Simulation summary

At the r²SCAN+rVV10//rev-vdW-DF2 level, cleavage of SiHCl<sub>3</sub>* into SiHCl<sub>2</sub>* and Cl* on CsCl-structured RuSi(110) with Ru/Si termination and 7.2 preadsorbed Cl per nm² (A = 0.97 nm²) (remark: not checked against measurements; the layer rearranges into a higher form than its reference, and a lower one may exist; an adsorbed state may be short-lived) shows a reaction energy (each species adsorbed separately) of 0.34 eV.

At the r²SCAN+rVV10//rev-vdW-DF2 level, the decomposition of CH<sub>4</sub>* to CH<sub>3</sub>* + H* over silicon-terminated NbSi<sub>2</sub>(10-12) with preadsorbed chlorine (3.9 atoms/nm²) (A = 1.53 nm²) (remark: not checked against measurements) shows a reaction energy (each species adsorbed separately) of -0.17 eV.

At the rev-vdW-DF2 level, the HCl* dissociation step to Cl* + H* on CoAl(110), Al/Co termination, 7.7 Cl per nm² precoverage (A = 0.91 nm²) (remark: not checked against measurements) shows a reaction energy (each species adsorbed separately) of -1.19 eV.

According to r²SCAN+rVV10, the reaction SiCl2* → SiCl* + Cl* (decomposition of an adsorbed fragment; the group's Cl moves to a surface Ge atom that is two bonds from its site) bridging the two atoms of one dimer (Ge and Ge) on otherwise clean Ge(001)-2×1 (2.56 nm² cell) (remark: not checked against measurements) has a reaction energy of 0.32 eV.

According to RPBE//rev-vdW-DF2, the reaction Ti(CH3CH(CH3)O)2* → TiO(CH3CH(CH3)O)* + CH3CHCH3* on N/Ti-terminated TiN(100) (remark: this method puts whole depositions too far uphill) has a reaction energy (each species adsorbed separately) of -0.27 eV.

According to RPBE//r²SCAN+rVV10, the etch step H(g) → H (on its neighbour Si), with the surface's Ge-Si parted (the first reaction of H• near the Ge-Si dimer bond of (*Si)2(*SiF)GeF) on Si0.5Ge0.5(100)-(2×1), with one F on each dimer atom (near the site: one Si atom starts bonded to F at 1.59, Ge at 2.38, Ge at 2.39, Ge at 2.46 Å, 1.22 nm² cell) (remark: not checked against measurements; its electronic state is in doubt; one random arrangement of the alloy) has a reaction energy (from the separated reactants to the product) of -1.25 eV.

According to r²SCAN+rVV10, the reaction Zn-O + H2 → Zn-H + H-O of one molecule with one Zn-O bond in amorphous ZnSnO3 (lowest found in a search over such bonds) (remark: this method missed its lab check on reaction energies; a learned potential made the glass; the search is unsure in glasses with a metal; reducing the cations instead may be far more favourable) has a reaction energy (from the free gas and the empty glass, negative if favourable) of 0.21 eV.

At the optB88-vdW//rev-vdW-DF2 level, CH<sub>2</sub>CO(a) → CH<sub>2</sub>C(a) + O(a) on the Rh(100) facet (remark: not checked against measurements) shows a reaction energy (each species adsorbed separately) of 0.11 eV.

At the r²SCAN+rVV10//rev-vdW-DF2 level, the decomposition of *HCOOH to *HCO and *OH on CH<sub>2</sub>CHCHCH<sub>2</sub>-modified Ru(0001) (CH<sub>2</sub>CHCHCH<sub>2</sub> coverage 2.0 nm⁻²) (A = 1.02 nm²) (remark: not checked against measurements; an adsorbed state may be short-lived) shows a reaction energy (each species adsorbed separately) of -0.61 eV.

According to rev-vdW-DF2, the reaction Hf(Cp)* → Hf(cyclo[CCHCHCHCH])* + H* on Hf/N-terminated HfN(100) (remark: this method puts whole depositions too far uphill) has a reaction energy (each species adsorbed separately) of -0.05 eV.

At the RPBE//rev-vdW-DF2 level, the reaction HI* → H* + I* on Al-terminated θ-CuAl2(001) precovered with 6.8 I per nm² (A = 1.46 nm²) (remark: not checked against measurements; the surface itself rearranges) shows a reaction energy (each species adsorbed separately) of 0.41 eV.

At the r²SCAN+rVV10 level, the reaction O-H* + O-SiCl3* → (O)2SiCl2* + HCl (later ligand exchange; following O-H* + SiCl4 → O-SiCl3* + HCl; the grafted Si is bonded to two O of the surface) on hydroxylated HfO<sub>2</sub>(-111) of the monoclinic phase, with 2.3 terminal and 2.3 bridging OH groups per nm² (simulation cell of area 1.31 nm²) (remark: not checked against measurements) shows a reaction energy (to the separated products, at the best site found) of 0.72 eV.